Computed values

CuAuMg₂ [P4/mmm] by DFT-PBEsol -> formation energy per atom -0.33 eV atom⁻¹
Hg₂SSe [Pmc2₁] by DFT-PBEsol -> formation energy per atom -0.20 eV atom⁻¹